Simulation summary

PbTeBr6 in R-3
functional: r2SCAN+rVV10
cell volume per atom: 33.2 Å³ per atom

CsRbHg3In in R3m
functional: r2SCAN
cell volume per atom: 34.0 Å³ per atom

SnNb2Te4 in P21/c
functional: r2SCAN+rVV10
net spin moment: 0.00 Bohr magnetons per atom

CeMn2O6 in P-31m
functional: r2SCAN+U
remark: the magnetic order is undecided
net spin moment: 0.00 Bohr magnetons per atom

Na4OBr2 in I4/mmm
functional: PBE
formation enthalpy: -1.44 eV atom⁻¹

KSrCuMoO6 in F-43m
functional: r2SCAN
formation enthalpy: -1.99 eV atom⁻¹

HgSbI in Imma
functional: r2SCAN
cell volume per atom: 34.8 Å³ per atom

β-Nd, nonmagnetic calculation
functional: PBE
remark: 4f levels left out
calculated energy band gap: 0.00 eV
expt.: Nd (dhcp, P63/mmc): band gap 0 eV (a metal, no gap)

Cs2SiP2 in Ibam
functional: r2SCAN
high-frequency dielectric constant ε∞ (r2SCAN): 5.10

Mg2Mn3ReO8 in C2/m
functional: r2SCAN
largest local moment: 4.10 μB
μ0M: 0.44 T
energy gain of the FM state over the most stable alternative spin configuration: -55 meV per magnetic atom

Sc2Zr2O7 in Cm
functional: r2SCAN
shear modulus G: 79.5 GPa
E: 210 GPa

Y2HfO5 in Cmcm
functional: HSE06
cell volume per atom: 15.4 Å³ per atom